Simulation summary

r²SCAN ΔSCF on r²SCAN+rVV10 geometries gives a surface Hf atom (bonded to 5 O and F, and to Br of the adsorbate; 3.2 Å below the adsorbate-free surface's top heavy atom) beside reacted HBr (split into Br (on Hf) and H (on O)) on HfO2 (amorphous, 6.7 surface F per nm²) (adsorbate coverage of 0.84 per nm²) (remark: its lab check passed, but had no case like this; one small patch, and a learned potential made the glass; the surface is metastable, as it has a lower form; other products may be lower; less sure for a transition metal in a compound) a Hf 4f7/2 core-level shift with respect to the substrate line of 0.50 eV, an initial-state contribution to the Hf 4f7/2 core-level shift relative to the substrate peak of 0.49 eV and a Hf 4f7/2 XPS shift due to final-state effects, measured from the substrate's own peak of 0.01 eV.